Simulation summary

## Lu2Ni2Al [#71], structure optimized with r2SCAN, axes chosen so that c > b > a
r2SCAN + spin-orbit coupling + Boltzmann transport with a constant relaxation time results
remark: the same calculation in r2SCAN missed its lab check on Hall coefficients for a constant mean free path; so anisotropic that a polycrystal's value can lie far from the mean
ordinary R_H (B ∥ a, B → 0, 295 K): -3.25 ×10⁻¹⁰ m³/C
ordinary R_H (B ∥ b, B → 0, 295 K): 2.71 ×10⁻¹⁰ m³/C
ordinary Hall coefficient R_0 in the low-field limit (T = 295 K, H ∥ c, negative for electrons): 2.30 ×10⁻¹⁰ m³/C
directional mean of the ordinary Hall coefficient for ω_cτ ≪ 1 at 295 K (R_H < 0 for electrons): 0.589 ×10⁻¹⁰ m³/C

## Ni2HfSb [#194], crystal structure from r2SCAN
r2SCAN + Boltzmann transport with a constant mean free path results
remark: this method missed its lab check; so anisotropic that a polycrystal's value can lie far from the mean
ordinary R_H (B ∥ a, B → 0, 295 K): 2.16 ×10⁻¹⁰ m³/C
ordinary Hall coefficient R_0 in the low-field limit (T = 295 K, H ∥ c, negative for electrons): 5.06 ×10⁻¹⁰ m³/C
directional mean of the ordinary Hall coefficient for ω_cτ ≪ 1 at 295 K (R_H < 0 for electrons): 3.13 ×10⁻¹⁰ m³/C

## CaNi2Zn3 [P6/mmm], r2SCAN structure
r2SCAN + Boltzmann transport with a constant mean free path results
remark: this method missed its lab check; may not be converged; so anisotropic that a polycrystal's value can lie far from the mean
ordinary R_H (B ∥ a, B → 0, 295 K): 1.52 ×10⁻¹⁰ m³/C
ordinary Hall coefficient R_0 in the low-field limit (T = 295 K, H ∥ c, negative for electrons): 0.592 ×10⁻¹⁰ m³/C
directional mean of the ordinary Hall coefficient for ω_cτ ≪ 1 at 295 K (R_H < 0 for electrons): 1.21 ×10⁻¹⁰ m³/C

## ThCr2Si2-type BaRu2As2, crystal structure from r2SCAN
PBEsol + Boltzmann transport with a constant mean free path results
remark: the same calculation in r2SCAN missed its lab check
ordinary R_H (B ∥ a, B → 0, 295 K): 6.36 ×10⁻¹⁰ m³/C
ordinary Hall coefficient R_0 in the low-field limit (T = 295 K, H ∥ c, negative for electrons): -5.41 ×10⁻¹⁰ m³/C
directional mean of the ordinary Hall coefficient for ω_cτ ≪ 1 at 295 K (R_H < 0 for electrons): 2.44 ×10⁻¹⁰ m³/C

## SrAu5 [P6/mmm], r2SCAN structure
r2SCAN + Boltzmann transport with a constant mean free path results
remark: this method missed its lab check
ordinary R_H (B ∥ a, B → 0, 295 K): -2.33 ×10⁻¹⁰ m³/C
ordinary Hall coefficient R_0 in the low-field limit (T = 295 K, H ∥ c, negative for electrons): -4.61 ×10⁻¹⁰ m³/C
directional mean of the ordinary Hall coefficient for ω_cτ ≪ 1 at 295 K (R_H < 0 for electrons): -3.09 ×10⁻¹⁰ m³/C

## NiTe [R-3m], r2SCAN structure
PBEsol + Boltzmann transport with a constant relaxation time results
remark: the same calculation in r2SCAN missed its lab check on Hall coefficients for a constant mean free path; without dispersion, so weakly bound layers or chains may lie too far apart
ordinary R_H (B ∥ a, B → 0, 295 K): 1.32 ×10⁻¹⁰ m³/C
ordinary Hall coefficient R_0 in the low-field limit (T = 295 K, H ∥ c, negative for electrons): 2.95 ×10⁻¹⁰ m³/C
directional mean of the ordinary Hall coefficient for ω_cτ ≪ 1 at 295 K (R_H < 0 for electrons): 1.86 ×10⁻¹⁰ m³/C

## Hf2Pt3 [#139], crystal structure from r2SCAN
r2SCAN + spin-orbit coupling + Boltzmann transport with a constant relaxation time results
remark: the same calculation in r2SCAN missed its lab check on Hall coefficients for a constant mean free path; the lattice has imaginary phonons at 295 K in one or more functionals; a component's sign depends on the scattering that is assumed
ordinary R_H (B ∥ a, B → 0, 295 K): 0.473 ×10⁻¹⁰ m³/C
ordinary Hall coefficient R_0 in the low-field limit (T = 295 K, H ∥ c, negative for electrons): -0.030 ×10⁻¹⁰ m³/C
directional mean of the ordinary Hall coefficient for ω_cτ ≪ 1 at 295 K (R_H < 0 for electrons): 0.305 ×10⁻¹⁰ m³/C

## Zr5Pb3 [#193], crystal structure from r2SCAN
HSE06 + Boltzmann transport with a constant relaxation time results
remark: the same calculation in r2SCAN missed its lab check on Hall coefficients for a constant mean free path; a component's sign depends on the scattering that is assumed
ordinary R_H (B ∥ a, B → 0, 295 K): 2.45 ×10⁻¹⁰ m³/C
ordinary Hall coefficient R_0 in the low-field limit (T = 295 K, H ∥ c, negative for electrons): 14.7 ×10⁻¹⁰ m³/C
directional mean of the ordinary Hall coefficient for ω_cτ ≪ 1 at 295 K (R_H < 0 for electrons): 6.53 ×10⁻¹⁰ m³/C

## purple plague (AuAl2) [Fm-3m], r2SCAN structure
r2SCAN + spin-orbit coupling + Boltzmann transport with a constant mean free path results
remark: the same calculation in r2SCAN missed its lab check
initial slope dρ_H/dB of the ordinary Hall resistivity at 295 K (negative if electron-like): 2.32 ×10⁻¹⁰ m³/C

## Sc3Cu4Si4 [Immm], r2SCAN structure, axes a < b < c
LAK + Boltzmann transport with a constant relaxation time results
remark: the same calculation in r2SCAN missed its lab check on Hall coefficients for a constant mean free path; a component's sign depends on the scattering that is assumed; so anisotropic that a polycrystal's value can lie far from the mean
ordinary R_H (B ∥ a, B → 0, 295 K): 4.63 ×10⁻¹⁰ m³/C
ordinary R_H (B ∥ b, B → 0, 295 K): -2.06 ×10⁻¹⁰ m³/C
ordinary Hall coefficient R_0 in the low-field limit (T = 295 K, H ∥ c, negative for electrons): 10.6 ×10⁻¹⁰ m³/C
directional mean of the ordinary Hall coefficient for ω_cτ ≪ 1 at 295 K (R_H < 0 for electrons): 4.40 ×10⁻¹⁰ m³/C

## B2 ScAg [Pm-3m], r2SCAN structure
HSE06 + Boltzmann transport with a constant mean free path results
remark: the same calculation in r2SCAN missed its lab check
initial slope dρ_H/dB of the ordinary Hall resistivity at 295 K (negative if electron-like): 0.554 ×10⁻¹⁰ m³/C

## β-MoGe2 [I4/mmm], r2SCAN structure
PBEsol + Boltzmann transport with a constant relaxation time results
remark: the same calculation in r2SCAN missed its lab check on Hall coefficients for a constant mean free path; the mean Hall coefficient's sign depends on the scattering that is assumed
ordinary R_H (B ∥ a, B → 0, 295 K): -4.13 ×10⁻¹⁰ m³/C
ordinary Hall coefficient R_0 in the low-field limit (T = 295 K, H ∥ c, negative for electrons): 40.6 ×10⁻¹⁰ m³/C
directional mean of the ordinary Hall coefficient for ω_cτ ≪ 1 at 295 K (R_H < 0 for electrons): 10.8 ×10⁻¹⁰ m³/C